First-principles data

Crystal	Space group	Theory	Surface energy [J m⁻²]
(0 0 1)-oriented BPH<sub>4</sub> surface	#51	r2SCAN+rVV10	0.12